Computed values

Within r2SCAN+U, InV2O5 (Cmcm) is found to have a per-atom electron population of the occupied O(2p) states of 4.9 and a centre of gravity of the occupied O 2p states with respect to the Fermi energy of -4.59 eV.
LaSnBi3 (No. 57) was studied in r2SCAN+rVV10, where its per-atom electron population of the occupied La(5d) states equals 2.2, its per-atom electron population of the occupied La(4f) states equals 0.2, its centre of gravity of the occupied La 4f states with respect to the Fermi energy equals -1.42 eV, its per-atom electron population of the occupied Sn(5s) states equals 1.8, its centre of gravity of the occupied Sn 5s states with respect to the Fermi energy equals -6.50 eV and its per-atom electron population of the occupied Sn(5p) states equals 2.2.
C7H11NO8Sr (P-1) was studied in r2SCAN+rVV10, where its per-atom electron population of the occupied H(1s) states equals 0.5 and its mean energy of the filled hydrogen 1s states measured from the valence band edge equals -5.96 eV.
Sc4ZnGaAl2 (R-3m) was studied in r²SCAN, where its per-atom electron population of the occupied Ga(4p) states equals 2.5, its centre of gravity of the occupied Ga 4p states with respect to the Fermi energy equals -2.69 eV, its per-atom electron population of the occupied Al(3p) states equals 2.6 and its centre of gravity of the occupied Al 3p states with respect to the Fermi energy equals -2.38 eV.
Pt2Si3 (No. 194) was studied in r²SCAN, where its per-atom electron population of the occupied Pt(5d) states equals 8.9, its centre of gravity of the occupied Pt 5d states with respect to the Fermi energy equals -5.17 eV, its per-atom electron population of the occupied Si(3p) states equals 2.7 and its centre of gravity of the occupied Si 3p states with respect to the Fermi energy equals -4.86 eV.
Zr2MoGe6 (No. 21) was studied in r²SCAN, where its per-atom electron population of the occupied Zr(4d) states equals 3.3, its centre of gravity of the occupied Zr 4d states with respect to the Fermi energy equals -2.43 eV, its per-atom electron population of the occupied Mo(4d) states equals 5.4, its centre of gravity of the occupied Mo 4d states with respect to the Fermi energy equals -2.33 eV, its per-atom electron population of the occupied Ge(4s) states equals 1.4 and its centre of gravity of the occupied Ge 4s states with respect to the Fermi energy equals -8.54 eV.
Within r²SCAN, K3InV2O8 (No. 164) is found to have a per-atom electron population of the occupied V(3d) states of 3.0, a mean energy of the filled vanadium 3d states measured from the valence band edge of -2.76 eV, a per-atom electron population of the occupied O(2p) states of 4.9 and a mean energy of the filled oxygen 2p states measured from the valence band edge of -1.71 eV.
Within r²SCAN, Sc2Ni3Zn2 (R-3m) is found to have a per-atom electron population of the occupied Sc(3d) states of 2.1, a centre of gravity of the occupied Sc 3d states with respect to the Fermi energy of -2.08 eV, a per-atom electron population of the occupied Ni(3d) states of 8.9, a centre of gravity of the occupied Ni 3d states with respect to the Fermi energy of -1.89 eV, a per-atom electron population of the occupied Zn(3d) states of 10 and a centre of gravity of the occupied Zn 3d states with respect to the Fermi energy of -7.20 eV.
Within r²SCAN, ScZr2Cu (No. 71) is found to have a per-atom electron population of the occupied Sc(3d) states of 1.8, a centre of gravity of the occupied Sc 3d states with respect to the Fermi energy of -1.51 eV, a per-atom electron population of the occupied Zr(4d) states of 3.3, a centre of gravity of the occupied Zr 4d states with respect to the Fermi energy of -1.52 eV, a per-atom electron population of the occupied Cu(3d) states of 9.7 and a centre of gravity of the occupied Cu 3d states with respect to the Fermi energy of -3.34 eV.
Ba2Pt3ZnSi4 (No. 115) was studied in r²SCAN, where its per-atom electron population of the occupied Ba(5p) states equals 6.0, its centre of gravity of the occupied Ba 5p states with respect to the Fermi energy equals -12.84 eV, its per-atom electron population of the occupied Pt(5d) states equals 9.0, its centre of gravity of the occupied Pt 5d states with respect to the Fermi energy equals -3.76 eV, its per-atom electron population of the occupied Zn(3d) states equals 10 and its centre of gravity of the occupied Zn 3d states with respect to the Fermi energy equals -7.46 eV.
Within r²SCAN, Sr2MgAg4Sn3 (No. 115) is found to have a per-atom electron population of the occupied Ag(4d) states of 9.8, a centre of gravity of the occupied Ag 4d states with respect to the Fermi energy of -5.16 eV, a per-atom electron population of the occupied Sn(5s) states of 1.7, a centre of gravity of the occupied Sn 5s states with respect to the Fermi energy of -7.41 eV, a per-atom electron population of the occupied Sn(5p) states of 3.6 and a centre of gravity of the occupied Sn 5p states with respect to the Fermi energy of -2.24 eV.
ScZrIn (No. 194) was studied in r²SCAN, where its per-atom electron population of the occupied In(5p) states equals 2.7 and its centre of gravity of the occupied In 5p states with respect to the Fermi energy equals -1.88 eV.